Computed values

ωB97M-V//ωB97X-D3(BJ) run on gaseous Si2F6, name: hexafluorodisilane finished: vertical IP = 12.95 eV, adiabatic ionisation potential (AIP) = 11.58 eV, EA_adiab = 0.61 eV
unimolecular rate theory on PBE0-D3(BJ) run on gaseous RuCl3, 10 Pa in 100 Pa of N2 (remark: the same calculation in ωB97M-V missed its lab check on main-group rates; spin-orbit coupling is treated only roughly) finished: log10 of an upper bound on the total one-step unimolecular decomposition rate in s⁻¹ at 100 °C = -20.2, log10 of an upper bound on the total one-step unimolecular decomposition rate in s⁻¹ at 200 °C = -13.5, log10 of an upper bound on the total one-step unimolecular decomposition rate in s⁻¹ at 300 °C = -9.2, log10 of an upper bound on the total one-step unimolecular decomposition rate in s⁻¹ at 400 °C = -6.2, lower-limit temperature for total one-step unimolecular decomposition at 0.01 s⁻¹ = 630 °C
transition-state theory on r²SCAN+rVV10 (no better than guessing on published processes) run on clean copper (111) versus OH-terminated amorphous SiO2 (4.1 OH/nm²), initial uptake of (cyclopentadienyl)tris(dimethylamido)hafnium after the inhibitor methanethiol (100 Pa; a full layer wherever it stays), precursor at 10 Pa (remark: this method missed its lab check on sticking probabilities; first steps on ideal surfaces, not a film's selectivity; one patch of a glass that a learned potential made; the slab has a lower form; this approach missed its lab check on selectivity) finished: log10(R_Cu(111)/R_SiO2) for uptake at 150 °C = -22.9
PBEsol ΔSCF on r²SCAN+rVV10 geometries run on Ru(0001), with a quarter layer of O in hcp hollows (2×2), C atom (in C5CrO5; bonded to O and Cr; one of 3 alike) of reacted Cr(CO)6 (split into C5CrO5 (on Ru) and CO (on Ru)), coverage 0.99 per nm² (remark: its lab check passed, but had no case like this; other products may be lower) finished: EB(C 1s) (EF = 0, calibrated to one experimental line) = 285.84 eV
ωB97X-D3(BJ) run on gaseous Sc(SH)3, name: tris(sulfanyl)scandium finished: zero point energy (ZPE) = 0.710 eV, lowest harmonic vibrational frequency = 62 cm-1, max. harmonic vib. freq. = 2711 cm-1
RPBE ΔSCF on r²SCAN+rVV10 geometries run on bare W(110), surface W atom (bonded to H and 10 W, and to C of the adsorbate; level with the adsorbate-free surface's top heavy atom; one of 3 alike) beside intact adsorbed Ru(EtCp)2, coverage 0.88 per nm² (remark: its lab check passed, but had no case like this; partly dissociated, with a bond stretched by over 18%) finished: EB(W 4f7/2) (EF = 0, calibrated to one experimental line) = 31.28 eV, W 4f7/2 relative binding energy (substrate line set to zero) = -0.12 eV
r²SCAN + T-matrix and Boltzmann transport run on diamond-cubic Ge, H in an interstitial position, charge -1, no free-carrier scattering, 1e20 defects/cm³ (remark: this method missed its lab check on dopants that give free carriers) finished: lattice thermal conductivity suppression (1 − κL/κL,0) at 300 K = 27 %, additional thermal resistivity at 300 K = 6.0 m K/kW
r²SCAN+rVV10 run on Mg-doped, O-deficient tetragonal HfO2 (P42/nmc) with Mg on 3.12% of cation sites and compensating vacancies on 1.56% of O sites, clamped to the polar phase's (001) plane at -2% biaxial strain, in its own lowest orientation, one quasi-random Hf31MgO63 cell finished: calculated density = 10.440 g/cc
rev-vdW-DF2 run on *SiCl4 → *SiCl3 + *Cl on t-MoSi2(112) (tetragonal phase, Si-terminated) (remark: this method missed its lab check) finished: ETS − EIS, with the adsorbed reactant as initial state = 0.82 eV, apparent activation energy relative to the gas-phase reactant = 0.41 eV
r²SCAN+rVV10 run on β-Si3N4(0001) surface with 6.0 NH2/nm² and 6.0 NH/nm², reaction N-H* + SiMe2(NMe2)2 → N-SiMe(NMe2)2* + CH4 (first ligand exchange), 1.50 nm² cell finished: transition-state Bader charge of the reacting N atom = -1.82 e, transition-state Bader charge of the reacting H atom = 0.46 e, transition-state Bader charge of the reacting Si atom = 3.08 e, transition-state Bader charge of the reacting C atom = -0.43 e
ωB97M-V//ωB97X-D3(BJ) run on gaseous RhMe, name: methylrhodium (remark: not checked against measurements) finished: negative-ion vertical detachment energy = 0.78 eV
rev-vdW-DF2//r²SCAN+rVV10 run on O3 on a-HfO2 with 6.7 F per nm², coverage 0.84 per nm², intact (remark: not checked against measurements; the gap nearly closes, so it's sensitive to the cell and method; one small patch, and a learned potential made the glass; the surface is metastable, as it has a lower form) finished: adsorption energy E_ads (negative = exothermic) = -0.82 eV
HSE06 run on near-interface Si_C defect in SiO2/4H-SiC(11-20), 2.0 Å into the 4H-SiC from interface 2, at a site bonded to 4 Si (remark: one site in one model; a metastable level; includes a wider rearrangement of the stack; not converged with the cell's size; its depth differs with its charge; this method missed its lab check; includes rebonding) finished: vertical (+2 → +1) level relative to the valence band maximum of 4H-SiC = 2.47 eV, E_relax after vertical transition (+2 → +1) = 1.16 eV, vertical (+1 → +2) level relative to the valence band maximum of 4H-SiC = 0.07 eV, E_relax after vertical transition (+1 → +2) = 1.24 eV, ΔQ = (Σ mi ΔR_i²)^½ between charge states +2 and +1 = 22.3 amu^½ Å
LDA run on wurtzite GaN with B on 25% of the cation sites, stress-free, one quasi-random Ga36B12N48 cell, single domain (remark: not checked against measurements) finished: piezoelectric tensor component e33 = 0.07 C m⁻², piezoelectric tensor component e31 = -0.46 C m⁻², piezoelectric tensor component e15 = -0.24 C m⁻², effective piezoelectric stress coefficient e31,f of a clamped film = -0.48 C m⁻²
PBE0-D3(BJ) on r²SCAN+rVV10 geometries run on amorphous phase of GeO2, reaction Ge-O + HF → Ge-F + H-O of one molecule with one Ge-O bond, at the bond with the lowest transition state found (remark: barely checked against measurements; a learned potential made the glass; probably about 0.2 eV too low, to judge by coupled cluster on molecules; the attacked bond doesn't fully break) finished: transition-state energy above the molecule's lowest state beside the bond = 0.49 eV
harmonic transition-state theory on r²SCAN+rVV10//rev-vdW-DF2 run on fragmentation of adsorbed CHCN into CH and CN adspecies on Si-terminated CoSi2(111) (remark: the same calculation in rev-vdW-DF2 missed its lab check on barriers) finished: log10 of the forward rate constant in s⁻¹ at 200 °C = -2.5, log10 of the forward rate constant in s⁻¹ at 300 °C = 0.2, log10 of the forward rate constant in s⁻¹ at 400 °C = 2.1, log10 of the site-normalized backward rate constant in s⁻¹ at unit coverages, 300 °C = 7.2